1. tetragonal TiPdPtCu (I-4m2): r2SCAN unscreened plasma energy of free electrons 4.37 eV, least unscreened plasma energy over polarisations 3.53 eV, lowest plasmon 10.89 eV, sunlight absorbed by an opaque piece 43 %, daylight through a 10 nm film 16 %, width of hyperbolic range 0.27 eV
2. monoclinic C4H10CoKN2O7 (P2/c): r2SCAN+U+rVV10 shifted to the HSE06 gap refractive index at long wavelengths 1.61, electronic permittivity 2.60, refractive index at 589 nm 1.64, birefringence at long wavelengths 0.108, birefringence at 589 nm 0.122, Abbe number 40
3. tetragonal TaMo (P4/nmm): r2SCAN interband ε2 (3 eV) 20, interband ε2 (5 eV) 19
4. Zn2AlO2N (Cmc21): r2SCAN bulk over shear modulus 2.48, longitudinal sound speed 7.09 km/s, transverse sound speed 3.63 km/s, mean sound speed 4.07 km/s, Debye temperature 541 K, minimum lattice thermal conductivity 1.6 W/(m K)
5. hexagonal YZr5Al3 (P6_3/mcm): r2SCAN reflectance (450 nm) 52 %, reflectance (550 nm) 51 %, reflectance (633 nm) 49 %, reflectance (650 nm) 51 %
6. Mg3Rh2Cu (Cmmm): r2SCAN shear modulus 60.2 GPa, Young's modulus 153 GPa, Poisson ratio 0.27, density 6.41 g/cm³, hydrostatic bulk modulus 111 GPa, universal anisotropy index 0.44
7. AgHg(BF4)F2 (P1): r2SCAN with spin–orbit coupling valence spin splitting 70 meV, conduction spin splitting 0.00 meV
8. rhombohedral Mg2InSbO6 (R3): r2SCAN with spin–orbit coupling valence spin splitting 9 meV, conduction spin splitting 0.00 meV